a shorted capacitor of wurtzite Al0.67Sc0.33N (0001) between Ti-ended TiN(111) electrodes, 8 cation planes thick, ordered alloy with zigzag chains of the rarer cation, rock-salt TiN strained to fit the film, abrupt single-domain model, with Ta in place of the metal of the electrode's first plane at its top interface, polarized toward the top interface
functional: RPBE on r2SCAN+rVV10 geometries
remark: not checked against measurements; the electrode is strained by up to 5.6%
modification-induced shift of the top electron barrier height relative to the unmodified interface: -0.19 eV